compound	system	method	remark	result
amorphous WO3 slab with a surface OH density of 4.1 per nm², modeling the native oxide on tungsten	reaction O-[C3H9Si]* + MoCl5 → O-MoCl4* + [C3H9Si]Cl at a full inhibitor layer of (dimethylamino)trimethylsilane (bound by SiMe3(NMe2) + H* → SiC3H9* + C2H7N; 2.7 per nm²), less one molecule per cell,, 1.46 nm² supercell, gas pressure 10 Pa	transition-state theory on r²SCAN+rVV10	not checked against measurements; an unconfirmed saddle; one patch of a glass that a learned potential made; other bonds change too; with estimated vibrations	log10(r_net / s⁻¹) per site at 250 °C, competing reactions neglected -17.9; log10(r_net / s⁻¹) per site at 400 °C, competing reactions neglected -14.0; log10(r_net / s⁻¹) per site at 550 °C, competing reactions neglected -11.5
bare Ru(0001)	reaction C6H9* + H2O → hexyne + OH* at a full inhibitor layer of 3-hexyne (bound by hexyne → C6H9* + ½ H2; 3.2 per nm²), 1.57 nm² cell, gas at 10 Pa	transition-state theory on r²SCAN+rVV10	this method missed its lab check on layers' densities and losses; a higher saddle may lie on the way; the loss may only thin the layer	log10(r_net / s⁻¹) per site at 150 °C, competing reactions neglected -18.8; log10(r_net / s⁻¹) per site at 250 °C, competing reactions neglected -13.7; log10(r_net / s⁻¹) per site at 350 °C, competing reactions neglected -10.3; log10(r_net / s⁻¹) per site at 450 °C, competing reactions neglected -7.8
NH2/NH-terminated amorphous Si3N4 (4.3 NH2/nm², 4.3 NH/nm²)	reaction N-H* + Ru(tmm)(CO)3 → N-Ru(CO)3(tmm·H)* (Ru(tmm)(CO)3 = tricarbonyl(trimethylenemethane)ruthenium) at a full inhibitor layer of CF3COOH (bound by CF3COOH + NH2* → C2O2F3* + NH3; 3.4 per nm²), 1.16 nm² supercell, gas pressure 10 Pa	transition-state theory on optB88-vdW//r²SCAN+rVV10	not checked against measurements; from a constrained structure, not a true saddle; its edge-sharing tetrahedra may be unusually reactive; one patch of a glass that a learned potential made; the product can fall back, so it assumes a further step that takes 1 s; the slab has a lower form; the true top may be higher; with estimated vibrations	log10(r_net / s⁻¹) per site at 150 °C, competing reactions neglected -19.3; log10(r_net / s⁻¹) per site at 250 °C, competing reactions neglected -18.2; log10(r_net / s⁻¹) per site at 350 °C, competing reactions neglected -17.4
clean (110) facet of W	reaction [S]* + Hf(MeCp)2Me(OMe) → Me* + [S]Hf(MeCp)2(OMe)* (Hf(MeCp)2Me(OMe) = methoxo(methyl)bis(methylcyclopentadienyl)hafnium) at a full inhibitor layer of butanethiol (bound by BuSH → C4H9* + S* + ½ H2; 2.7 per nm²), 1.48 nm² supercell, gas pressure 10 Pa	transition-state theory on optB88-vdW//r²SCAN+rVV10	not checked against measurements; from a constrained structure, not a true saddle; the product can fall back, so it assumes a further step that takes 1 s; with estimated vibrations	log10(r_net / s⁻¹) per site at 150 °C, competing reactions neglected -16.1; log10(r_net / s⁻¹) per site at 250 °C, competing reactions neglected -16.3; log10(r_net / s⁻¹) per site at 350 °C, competing reactions neglected -16.5
OH-terminated amorphous HfO2 (6.7 OH nm⁻²)	reaction O-[C3H9Si]* + Hf(MeCp)2Me2 → O-Hf(MeCp)2Me* + [C3H9Si]Me (Hf(MeCp)2Me2 = dimethylbis(methylcyclopentadienyl)hafnium) at a full inhibitor layer of (dimethylamino)trimethylsilane (bound by SiMe3(NMe2) + H* → SiC3H9* + C2H7N; 2.5 per nm²), less one molecule per cell,, 1.19 nm² supercell, gas pressure 10 Pa	transition-state theory on rev-vdW-DF2//r²SCAN+rVV10	not checked against measurements; a higher saddle may lie on the way; an unconfirmed saddle; one patch of a glass that a learned potential made; with estimated vibrations	log10(r_net / s⁻¹) per site at 150 °C, competing reactions neglected -33.5; log10(r_net / s⁻¹) per site at 250 °C, competing reactions neglected -27.7; log10(r_net / s⁻¹) per site at 350 °C, competing reactions neglected -23.7
low-cristobalite SiO2(101) carrying 4.9 single (non-geminal) silanols per nm²	reaction O-H* + RuO4 → O-RuO3(OH)*, 1.63 nm² supercell, gas pressure 10 Pa	transition-state theory on HSE06-D3(BJ)//r²SCAN+rVV10	r2SCAN+rVV10 missed its lab check on sticking probabilities; its electronic state is in doubt; the product can fall back, so it assumes a further step that takes 1 s	log10(r_net / s⁻¹) per site at 150 °C, competing reactions neglected -20.6; log10(r_net / s⁻¹) per site at 250 °C, competing reactions neglected -19.1; log10(r_net / s⁻¹) per site at 350 °C, competing reactions neglected -18.0; log10(r_net / s⁻¹) per site at 450 °C, competing reactions neglected -17.2
amorphous Al2O3 with 7.2 OH per nm²	reaction C4H12NOSi* + H* → C4H13NOSi at a full inhibitor layer of bis(dimethylamino)dimethylsilane (bound by SiMe2(NMe2)2 + H* → SiC4H12N* + C2H7N; 1.8 per nm²), 1.11 nm² cell	transition-state theory on HSE06-D3(BJ)//r²SCAN+rVV10	r2SCAN+rVV10 missed its lab check on layers' densities and losses; one patch of a glass that a learned potential made; the slab has a lower form	log10(r_net / s⁻¹) per site at 150 °C, competing reactions neglected -1.5; log10(r_net / s⁻¹) per site at 250 °C, competing reactions neglected 2.5; log10(r_net / s⁻¹) per site at 350 °C, competing reactions neglected 5.2; log10(r_net / s⁻¹) per site at 450 °C, competing reactions neglected 7.1
H-terminated Si(110) (one H per top-layer Si atom)	reaction Si-H* + MoO2Cl2 → Si-(MoO2Cl2·H)*, 1.25 nm² supercell, gas pressure 10 Pa	transition-state theory on rev-vdW-DF2//r²SCAN+rVV10	this method missed its lab check on sticking probabilities; the product can fall back, so it assumes a further step that takes 1 s; with estimated vibrations	log10(r_net / s⁻¹) per site at 150 °C, competing reactions neglected -8.6; log10(r_net / s⁻¹) per site at 250 °C, competing reactions neglected -9.5; log10(r_net / s⁻¹) per site at 350 °C, competing reactions neglected -10.2; log10(r_net / s⁻¹) per site at 450 °C, competing reactions neglected -10.6
hydroxylated m-ZrO2(-111) surface (4.5 bridging OH/nm²)	reaction [C4H10O3P]H* + HfCl4 → [C4H10O3P]HfCl3* + HCl at a full inhibitor layer of butylphosphonic acid (bound by BuPO3H2 + OH* → PC4H10O3* + H2O; 4.5 per nm²), less one molecule per cell,, 1.33 nm² supercell, gas pressure 10 Pa	transition-state theory on HSE06-D3(BJ)//r²SCAN+rVV10	not checked against measurements; a chelated product may be lower; an unconfirmed saddle; the reference layer relaxed to a lower form; with estimated vibrations	log10(r_net / s⁻¹) per site at 150 °C, competing reactions neglected 0.8; log10(r_net / s⁻¹) per site at 250 °C, competing reactions neglected 0.6; log10(r_net / s⁻¹) per site at 350 °C, competing reactions neglected 0.5
pristine TiC(100)	reaction MoCl5 → MoCl4* + Cl*, 1.21 nm² supercell, gas pressure 10 Pa	transition-state theory on rev-vdW-DF2//r²SCAN+rVV10	this method missed its lab check on sticking probabilities; the product can fall back, so it assumes a further step that takes 1 s	log10(r_net / s⁻¹) per site at 150 °C, competing reactions neglected 1.0; log10(r_net / s⁻¹) per site at 250 °C, competing reactions neglected 2.5; log10(r_net / s⁻¹) per site at 350 °C, competing reactions neglected 2.2; log10(r_net / s⁻¹) per site at 450 °C, competing reactions neglected 1.9
clean (110) facet of Mo	reaction Mo(NMe2)4 → C8H23MoN4* + H* (by C-H scission; Mo(NMe2)4 = tetrakis(dimethylamido)molybdenum) at a full inhibitor layer of acetylacetone (enol) (bound by Hacac → C5H7O2* + ½ H2; 3.3 per nm²), less one molecule per cell,, 1.54 nm² supercell, gas pressure 10 Pa	transition-state theory on rev-vdW-DF2//r²SCAN+rVV10	not checked against measurements; an unconfirmed saddle; assumes that the H is carried off; with estimated vibrations	log10(r_net / s⁻¹) per site at 150 °C, competing reactions neglected -6.6; log10(r_net / s⁻¹) per site at 250 °C, competing reactions neglected -6.4; log10(r_net / s⁻¹) per site at 350 °C, competing reactions neglected -6.2
clean (111) facet of Cu	reaction HfI4 → HfI3* + I* at a full inhibitor layer of butanethiol (bound by BuSH → C4H9S* + ½ H2; 6.1 per nm²), less one molecule per cell,, 1.48 nm² supercell, gas pressure 10 Pa	transition-state theory on rev-vdW-DF2//r²SCAN+rVV10	not checked against measurements; from a constrained structure, not a true saddle; includes a rearrangement of the surface; the inhibitors move aside, over an unknown barrier; the product can fall back, so it assumes a further step that takes 1 s; the top may be a constrained point on the way into the layer; with estimated vibrations	log10(r_net / s⁻¹) per site at 150 °C, competing reactions neglected -15.5; log10(r_net / s⁻¹) per site at 250 °C, competing reactions neglected -15.1; log10(r_net / s⁻¹) per site at 350 °C, competing reactions neglected -14.9
F-terminated TiN(111) (a full F monolayer on the sites of the next N layer)	reaction Mo(CO)6 → Mo(CO)5* + CO, 0.93 nm² supercell, gas pressure 10 Pa	transition-state theory on optB88-vdW//r²SCAN+rVV10	r2SCAN+rVV10 missed its lab check on sticking probabilities; the saddle may be that of another motion	log10(r_net / s⁻¹) per site at 150 °C, competing reactions neglected -11.7; log10(r_net / s⁻¹) per site at 250 °C, competing reactions neglected -9.2; log10(r_net / s⁻¹) per site at 350 °C, competing reactions neglected -7.5; log10(r_net / s⁻¹) per site at 450 °C, competing reactions neglected -6.3
wurtzite CoO(0001) with 5.7 bridging OH per nm² (a model of cobalt's native oxide)	reaction HfCl4 → HfCl3* + Cl* at a full inhibitor layer of acetylacetone (enol) (bound by Hacac + OH* → C5H7O2* + H2O; 2.8 per nm²), 1.40 nm² cell, gas at 10 Pa	transition-state theory on optB88-vdW//r²SCAN+rVV10	not checked against measurements; an unconfirmed saddle; other bonds change too; the product can fall back, so it assumes a further step that takes 1 s; this method nearly closes the oxide's gap; with estimated vibrations	log10(r_net / s⁻¹) per site at 150 °C, competing reactions neglected 4.0; log10(r_net / s⁻¹) per site at 250 °C, competing reactions neglected 3.7; log10(r_net / s⁻¹) per site at 350 °C, competing reactions neglected 3.4
amorphous Si2N2O slab bearing NH2 (1.7 nm⁻²), OH (3.4 nm⁻²) and NH (3.4 nm⁻²)	reaction O-H* + SiMe3(NMe2) → O-SiMe3* + HNMe2 (SiMe3(NMe2) = (dimethylamino)trimethylsilane), 1.18 nm² supercell, gas pressure 10 Pa	transition-state theory on r²SCAN+rVV10	this method missed its lab check on sticking probabilities; its edge-sharing tetrahedra may be unusually reactive; one patch of a glass that a learned potential made; the slab has a lower form	log10(r_net / s⁻¹) per site at 150 °C, competing reactions neglected -0.6; log10(r_net / s⁻¹) per site at 250 °C, competing reactions neglected -1.0; log10(r_net / s⁻¹) per site at 350 °C, competing reactions neglected -1.3; log10(r_net / s⁻¹) per site at 450 °C, competing reactions neglected -1.4
OH-terminated amorphous TiO2 (4.1 OH nm⁻²)	reaction Hf(MeCp)2Me(OMe) → Hf(MeCp)2(OMe)* + Me* (Hf(MeCp)2Me(OMe) = methoxo(methyl)bis(methylcyclopentadienyl)hafnium), 1.46 nm² supercell, gas pressure 10 Pa	transition-state theory on optB88-vdW//r²SCAN+rVV10	r2SCAN+rVV10 missed its lab check on sticking probabilities; a lower path may exist; one patch of a glass that a learned potential made; the product can fall back, so it assumes a further step that takes 1 s; the saddle covers only part of the step; with estimated vibrations	log10(r_net / s⁻¹) per site at 150 °C, competing reactions neglected 0.0; log10(r_net / s⁻¹) per site at 250 °C, competing reactions neglected -3.0; log10(r_net / s⁻¹) per site at 350 °C, competing reactions neglected -5.4; log10(r_net / s⁻¹) per site at 450 °C, competing reactions neglected -7.1